Simulation summary

AlAs0.75P0.25/In0.5625Ga0.4375P on In0.5625Ga0.4375P(001); HSE06 with spin–orbit coupling; CBO (second layer − the first layer) 0.085 eV; VBO (first layer − the second layer) -0.148 eV; calculated band gap of the first layer 1.880 eV; calculated band gap of the second layer 1.816 eV
BaMoO4(001) on Bi2TeO5(100); r2SCAN+rVV10 with HSE06 band edges; VBO (film − the substrate) -1.60 eV; CBO (film − the substrate) 0.84 eV